Simulation summary

## NbSe₄ (niobium selenide) in C2/c, No. 15
r2SCAN, for the best-conducting or the mean polarisation results
energy of the lowest plasmon for the best-conducting or the mean polarisation: 1.16 eV

## SrIn4 in I4/mmm
r2SCAN, for the best-conducting or the mean polarisation results
energy of the lowest plasmon for the best-conducting or the mean polarisation: 10.95 eV

## YAl intermetallic in Cmcm, No. 63
r2SCAN, for the best-conducting or the mean polarisation results
energy of the lowest plasmon for the best-conducting or the mean polarisation: 13.45 eV

## KTaNbO₅ (potassium tantalum niobium oxide) in Amm2, No. 38
r2SCAN+rVV10, for the best-conducting or the mean polarisation results
energy of the lowest plasmon for the best-conducting or the mean polarisation: 2.10 eV

## SrRu₂Sb₂ (strontium ruthenium antimonide) in I4/mmm, No. 139
r2SCAN, for the best-conducting or the mean polarisation results
remark: above a zero of ε1 at 1.46 eV that is too damped to count
energy of the lowest plasmon for the best-conducting or the mean polarisation: 11.94 eV

## Sc2Hf2N2S3 in R-3m, wavelength: 633, thickness: 10
r2SCAN, for the best-conducting or the mean polarisation results
remark: above a zero of ε1 at 1.66 eV that is too damped to count
energy of the lowest plasmon for the best-conducting or the mean polarisation: 20.13 eV

## BaTlSn₄ intermetallic in P6/mmm, No. 191
r2SCAN, for the best-conducting or the mean polarisation results
energy of the lowest plasmon for the best-conducting or the mean polarisation: 11.61 eV

## BaHg₂Sn₂ intermetallic in I4/mmm, No. 139, wavelength: 800, thickness: 10
PBEsol, for the best-conducting or the mean polarisation results
remark: above a zero of ε1 at 1.53 eV that is too damped to count
energy of the lowest plasmon for the best-conducting or the mean polarisation: 9.50 eV